First-principles data

## MoRu4Al3 in P4/mmm
r2SCAN results
Fermi-level DOS projected onto Mo 4d orbitals (per eV per Mo atom): 0.39
Fermi-level DOS projected onto Ru 4d orbitals (per eV per Ru atom): 0.41
Fermi-level DOS projected onto Al 3p orbitals (per eV per Al atom): 0.097

## monoclinic Co3CrNi2 in No. 12
r2SCAN results
Fermi-level DOS projected onto Cr 3d orbitals (per eV per Cr atom): 0.59
Fermi-level DOS projected onto Co 3d orbitals (per eV per Co atom): 0.80
Fermi-level DOS projected onto Ni 3d orbitals (per eV per Ni atom): 0.45

## Ca2RhGa in P21/m
r2SCAN results
Fermi-level DOS projected onto Ca 3d orbitals (per eV per Ca atom): 0.29
Fermi-level DOS projected onto Rh 4d orbitals (per eV per Rh atom): 0.41
Fermi-level DOS projected onto Ga 4s orbitals (per eV per Ga atom): 0.032
Fermi-level DOS projected onto Ga 4p orbitals (per eV per Ga atom): 0.66

## ScHf3Zr2 in P-62m
r2SCAN results
Fermi-level DOS projected onto Sc 3d orbitals (per eV per Sc atom): 0.47
Fermi-level DOS projected onto Hf 5d orbitals (per eV per Hf atom): 0.53
Fermi-level DOS projected onto Zr 4d orbitals (per eV per Zr atom): 0.58

## LaY in Pmmn
r2SCAN results
Fermi-level DOS projected onto La 5d orbitals (per eV per La atom): 1.02
Fermi-level DOS projected onto La 4f orbitals (per eV per La atom): 0.14
Fermi-level DOS projected onto Y 4d orbitals (per eV per Y atom): 1.14

## tetragonal ErGa6 in No. 125
r2SCAN results
Fermi-level DOS projected onto Er 5d orbitals (per eV per Er atom): 0.24
Fermi-level DOS projected onto Ga 4s orbitals (per eV per Ga atom): 0.029
Fermi-level DOS projected onto Ga 4p orbitals (per eV per Ga atom): 0.11

## SrIrAs2 in Cmcm
r2SCAN results
Fermi-level DOS projected onto Sr 4d orbitals (per eV per Sr atom): 0.21
Fermi-level DOS projected onto Ir 5d orbitals (per eV per Ir atom): 0.50
Fermi-level DOS projected onto As 4s orbitals (per eV per As atom): 0.040
Fermi-level DOS projected onto As 4p orbitals (per eV per As atom): 0.34

## rhombohedral Ag2Au4LaMg in No. 166
r2SCAN results
Fermi-level DOS projected onto La 5d orbitals (per eV per La atom): 0.80
Fermi-level DOS projected onto La 4f orbitals (per eV per La atom): 0.12
Fermi-level DOS projected onto Ag 4d orbitals (per eV per Ag atom): 0.046
Fermi-level DOS projected onto Au 5d orbitals (per eV per Au atom): 0.058

## orthorhombic AsSb2SeSn4 in No. 42
r2SCAN+rVV10 results
Fermi-level DOS projected onto Se 4p orbitals (per eV per Se atom): 0.16

## K2TaWO6 in Fm-3m
r2SCAN+U results
Fermi-level DOS projected onto Ta 5d orbitals (per eV per Ta atom): 0.34
Fermi-level DOS projected onto W 5d orbitals (per eV per W atom): 0.71
Fermi-level DOS projected onto O 2p orbitals (per eV per O atom): 0.043

## orthorhombic La11Ni4Zn9 in No. 65
r2SCAN results
Fermi-level DOS projected onto La 5d orbitals (per eV per La atom): 1.01
Fermi-level DOS projected onto La 4f orbitals (per eV per La atom): 0.12
Fermi-level DOS projected onto Ni 3d orbitals (per eV per Ni atom): 0.25
Fermi-level DOS projected onto Zn 3d orbitals (per eV per Zn atom): 0.011

## hexagonal CdInY in No. 186
r2SCAN results
Fermi-level DOS projected onto Y 4d orbitals (per eV per Y atom): 0.29
Fermi-level DOS projected onto Cd 4d orbitals (per eV per Cd atom): 0.007
Fermi-level DOS projected onto In 5s orbitals (per eV per In atom): 0.003
Fermi-level DOS projected onto In 5p orbitals (per eV per In atom): 0.10

## trigonal In2Pd3Sc in No. 164
r2SCAN results
Fermi-level DOS projected onto Sc 3d orbitals (per eV per Sc atom): 0.65
Fermi-level DOS projected onto Pd 4d orbitals (per eV per Pd atom): 0.22
Fermi-level DOS projected onto In 5s orbitals (per eV per In atom): 0.062
Fermi-level DOS projected onto In 5p orbitals (per eV per In atom): 0.43

## tetragonal Ag2GaLaSn in No. 129
r2SCAN results
Fermi-level DOS projected onto La 5d orbitals (per eV per La atom): 0.66
Fermi-level DOS projected onto La 4f orbitals (per eV per La atom): 0.099
Fermi-level DOS projected onto Ag 4d orbitals (per eV per Ag atom): 0.068
Fermi-level DOS projected onto Ga 4s orbitals (per eV per Ga atom): 0.050
Fermi-level DOS projected onto Ga 4p orbitals (per eV per Ga atom): 0.37
Fermi-level DOS projected onto Sn 5s orbitals (per eV per Sn atom): 0.030

## Mn2FeGa in Fm-3m
r2SCAN results
Fermi-level DOS projected onto Mn 3d orbitals (per eV per Mn atom): 0.54
Fermi-level DOS projected onto Fe 3d orbitals (per eV per Fe atom): 0.64
Fermi-level DOS projected onto Ga 4s orbitals (per eV per Ga atom): 0.021
Fermi-level DOS projected onto Ga 4p orbitals (per eV per Ga atom): 0.26

## triclinic Mo6NbV3 in No. 2
r2SCAN results
Fermi-level DOS projected onto Nb 4d orbitals (per eV per Nb atom): 0.45
Fermi-level DOS projected onto V 3d orbitals (per eV per V atom): 0.72
Fermi-level DOS projected onto Mo 4d orbitals (per eV per Mo atom): 0.37

## tetragonal Al2CePt2 in No. 129
r2SCAN results
Fermi-level DOS projected onto Ce 5d orbitals (per eV per Ce atom): 0.85
Fermi-level DOS projected onto Ce 4f orbitals (per eV per Ce atom): 0.81
Fermi-level DOS projected onto Pt 5d orbitals (per eV per Pt atom): 0.37
Fermi-level DOS projected onto Al 3p orbitals (per eV per Al atom): 0.54

## orthorhombic Ga2Nb3Ta in No. 65
r2SCAN results
Fermi-level DOS projected onto Ta 5d orbitals (per eV per Ta atom): 0.48
Fermi-level DOS projected onto Nb 4d orbitals (per eV per Nb atom): 0.71
Fermi-level DOS projected onto Ga 4s orbitals (per eV per Ga atom): 0.016
Fermi-level DOS projected onto Ga 4p orbitals (per eV per Ga atom): 0.15

## tetragonal BaP2Zn in No. 139
r2SCAN results
Fermi-level DOS projected onto Ba 5d orbitals (per eV per Ba atom): 0.17
Fermi-level DOS projected onto Zn 3d orbitals (per eV per Zn atom): 0.001
Fermi-level DOS projected onto P 3p orbitals (per eV per P atom): 0.20

## ZrTi4In in Cmmm
r2SCAN results
Fermi-level DOS projected onto Zr 4d orbitals (per eV per Zr atom): 1.35
Fermi-level DOS projected onto Ti 3d orbitals (per eV per Ti atom): 0.88
Fermi-level DOS projected onto In 5s orbitals (per eV per In atom): 0.007
Fermi-level DOS projected onto In 5p orbitals (per eV per In atom): 0.15

## YPd2Bi in Fm-3m
r2SCAN results
Fermi-level DOS projected onto Y 4d orbitals (per eV per Y atom): 0.43
Fermi-level DOS projected onto Pd 4d orbitals (per eV per Pd atom): 0.13
Fermi-level DOS projected onto Bi 6s orbitals (per eV per Bi atom): 0.028
Fermi-level DOS projected onto Bi 6p orbitals (per eV per Bi atom): 0.17

## tetragonal Ti4Zr in No. 87
r2SCAN results
Fermi-level DOS projected onto Zr 4d orbitals (per eV per Zr atom): 0.85
Fermi-level DOS projected onto Ti 3d orbitals (per eV per Ti atom): 1.07

## LaAuAsO in P4/nmm
r2SCAN results
Fermi-level DOS projected onto La 5d orbitals (per eV per La atom): 0.16
Fermi-level DOS projected onto La 4f orbitals (per eV per La atom): 0.075
Fermi-level DOS projected onto Au 5d orbitals (per eV per Au atom): 0.46
Fermi-level DOS projected onto As 4s orbitals (per eV per As atom): 0.017
Fermi-level DOS projected onto As 4p orbitals (per eV per As atom): 1.46
Fermi-level DOS projected onto O 2p orbitals (per eV per O atom): 0.097

## Y4Sb2AsTe in P2/m
r2SCAN+rVV10 results
Fermi-level DOS projected onto Te 5p orbitals (per eV per Te atom): 0.054

## Ru5AuGa6 in Immm
r2SCAN results
Fermi-level DOS projected onto Ru 4d orbitals (per eV per Ru atom): 0.48
Fermi-level DOS projected onto Au 5d orbitals (per eV per Au atom): 0.087
Fermi-level DOS projected onto Ga 4s orbitals (per eV per Ga atom): 0.018
Fermi-level DOS projected onto Ga 4p orbitals (per eV per Ga atom): 0.092

## tetragonal Cr4Ir5Rh4 in No. 87
r2SCAN results
Fermi-level DOS projected onto Cr 3d orbitals (per eV per Cr atom): 0.65
Fermi-level DOS projected onto Rh 4d orbitals (per eV per Rh atom): 0.71
Fermi-level DOS projected onto Ir 5d orbitals (per eV per Ir atom): 0.58

## tetragonal Al3CoIr2 in No. 123
r2SCAN results
Fermi-level DOS projected onto Co 3d orbitals (per eV per Co atom): 0.29
Fermi-level DOS projected onto Ir 5d orbitals (per eV per Ir atom): 0.14
Fermi-level DOS projected onto Al 3p orbitals (per eV per Al atom): 0.084

## MgHf3Fe8 in R3m
r2SCAN results
Fermi-level DOS projected onto Hf 5d orbitals (per eV per Hf atom): 0.49
Fermi-level DOS projected onto Fe 3d orbitals (per eV per Fe atom): 0.52

## orthorhombic Au3Ba8Ir in No. 21
r2SCAN results
Fermi-level DOS projected onto Ba 5d orbitals (per eV per Ba atom): 0.53
Fermi-level DOS projected onto Ir 5d orbitals (per eV per Ir atom): 0.072
Fermi-level DOS projected onto Au 5d orbitals (per eV per Au atom): 0.014

## rhombohedral BrEu2P in No. 166
r2SCAN+rVV10 results
Fermi-level DOS projected onto Eu 5d orbitals (per eV per Eu atom): 0.058
Fermi-level DOS projected onto Eu 4f orbitals (per eV per Eu atom): 0.70
Fermi-level DOS projected onto P 3p orbitals (per eV per P atom): 0.051
Fermi-level DOS projected onto Br 4p orbitals (per eV per Br atom): 0.015

## VGeSi in P3212
r2SCAN results
Fermi-level DOS projected onto V 3d orbitals (per eV per V atom): 1.12
Fermi-level DOS projected onto Ge 4s orbitals (per eV per Ge atom): 0.012
Fermi-level DOS projected onto Ge 4p orbitals (per eV per Ge atom): 0.071
Fermi-level DOS projected onto Si 3p orbitals (per eV per Si atom): 0.071

## trigonal Ba3Fe2O9Pb in No. 164
r2SCAN+U results
Fermi-level DOS projected onto Ba 5d orbitals (per eV per Ba atom): 0.002
Fermi-level DOS projected onto Pb 6s orbitals (per eV per Pb atom): 0.006
Fermi-level DOS projected onto Pb 6p orbitals (per eV per Pb atom): 0.015
Fermi-level DOS projected onto Fe 3d orbitals (per eV per Fe atom): 0.12
Fermi-level DOS projected onto O 2p orbitals (per eV per O atom): 0.18